Hf4Pd2Ag3Au3 intermetallic (No. 107) by DFT-PBEsol → volume 17 Å³/atom
CaTaIr intermetallic (No. 129), (101) facet, 3.7 Å thick layer by PET-OMAD-S (machine-learned potential) → surface energy 1.5 J/m2